DFT results

| crystal | space group | case | functional | remark | result |
|---|---|---|---|---|---|
| NiAg8In5 | Pm, No. 6 | neutral Ni_Ag (site 7 of 8), 28 atoms per supercell | GGA-PBEsol | - | average DOS within approximately ±0.4 eV of the Fermi level 0.380 states/eV per atom |
| SrPt2CuSi2 | P-3m1 | Ge substituting for Si, 1 in 8 | GGA-PBEsol | doubtful: it relaxed to a cell whose proportions differ from the given one's by over 8% | average DOS within approximately ±0.4 eV of the Fermi level 0.352 states/eV per atom |
| TiTaV2O6 | R3 | - | r²SCAN+D3(BJ)-ATM | - | average DOS within approximately ±0.4 eV of the Fermi level 0.346 states/eV per atom; spin polarisation of the electronic states near the Fermi level -20.26 %; maximum local spin moment 2.137 Bohr magnetons |
| Mg4GaSn3 | P4/mmm, No. 123 | neutral Ga_Mg (13-fold site), 32 atoms per supercell | HSE | doubtful | average DOS within approximately ±0.4 eV of the Fermi level 0.389 states/eV per atom |